DFT results

* Nb3PdCu (I4mm, No. 107): r2SCAN meta-GGA unsigned quadrupole coupling constant (QCC) of Cu 2.72 MHz, highest pure quadrupole resonance frequency of copper 1.36 MHz
* Sc3Zr3RuBi2 (P-62m, No. 189): r2SCAN meta-GGA unsigned quadrupole coupling constant (QCC) of Zr 17.7 MHz, highest pure quadrupole resonance frequency of zirconium 4.72 MHz, principal component of the electric field gradient at the ruthenium site 15.2 ×10²¹ V/m², quadrupole asymmetry parameter for ruthenium 0.00, unsigned quadrupole coupling constant (QCC) of Ru 170 MHz, highest pure quadrupole resonance frequency of ruthenium 50.9 MHz